PBEsol ΔSCF on r2SCAN geometries predicts that a Zr atom (bonded to 7 O at 2.09 to 2.39 Å; 2.3 Å from the defect's centre; 3.1 Å into the monoclinic ZrO2(010) from the electrode's outer plane) at an O vacancy (2.0 Å into the monoclinic ZrO2(010) from the electrode's outer plane) in a stack of (010)-oriented monoclinic ZrO₂ between two (001)-oriented TiN electrodes with O added at an areal density of 5.5 nm⁻² (remark: atoms' shifts narrowly missed their lab check; one small model of the interface; includes a wider rearrangement of the stack; atoms move off their sites; the defect has rebonded away from its first site; a final state screened by an electron from the metal, up to 1 eV under the poorly screened one; the oxide's binding energies are probably too high) has a Zr 3d chemical shift with respect to ZrF₄ vapour (solid's binding energy from the Fermi level, vapour's from the vacuum level) of -8.86 eV.
r2SCAN ΔSCF gives a Zr atom (bonded to 5 O at 2.03 to 2.39 Å and 1 Ti at 3.63 Å; 2.7 Å into the orthorhombic Hf0.5Zr0.5O2 from the electrode's outer plane that the polarization points towards) in a stack of orthorhombic Hf0.5Zr0.5O2 between TiN(111) electrodes (remark: atoms' shifts narrowly missed their lab check; one small model of the interface; the stack's own moments are left out; a final state screened by an electron from the metal, up to 1 eV under the poorly screened one; the oxide's binding energies are probably too high) a Zr 3d chemical shift with respect to ZrF₄ vapour (solid's binding energy from the Fermi level, vapour's from the vacuum level) of -10.43 eV.
PBEsol ΔSCF on HSE06 geometries predicts that the mean line of the regular Zr atoms inside the orthorhombic Hf0.5Zr0.5O2 in a stack of orthorhombic Hf0.5Zr0.5O2(100) on amorphous SiO2 (remark: one small model of the interface; the alloy is an ordered stand-in) has a difference of the Zr 3d binding energy from that of gaseous ZrF4 (the solid's counted from the valence band maximum of orthorhombic Hf0.5Zr0.5O2, and the gas's from the vacuum level) of -10.85 eV.